Calculated properties

crystal	symmetry	system	theory	remark	result
alpha-aluminium oxide	-	C–Mg complex (CO–MgAl), charge -1, spin 1, about C1 symmetry, nucleus: Al with 5 O at 1.85 to 2.00 Å and 1 C at 1.93 Å, 1.93 Å from the atom with the most spin	r2SCAN on HSE06 geometries	-	²⁷Al C_Q -10.1 MHz; site spin magnetisation (Voronoi-cell integration) 0.045 electrons
wurtzite aluminum nitride	P6_3mc	B–O complex (BAl–ON), charge 0, spin 1/2, about Cs symmetry, nucleus: Al with 4 N at 1.87 to 1.90 Å, 4.82 Å from the atom with the most spin, mean of 2 alike	r2SCAN on HSE06 geometries	-	²⁷Al C_Q 2.21 MHz; site spin magnetisation (Voronoi-cell integration) 0.005 electrons
disilicon dinitride oxide	Cmc2_1	Al–B complex (AlSi–BSi), charge -1, spin 1/2, about C1 symmetry, nucleus: Al with 1 O at 1.71 Å and 3 N at 1.80 to 1.90 Å, part of the defect, 1.9 Å from the atom with the most spin	PBEsol on HSE06 geometries	the sign means little, as η is near 1	²⁷Al C_Q 4.48 MHz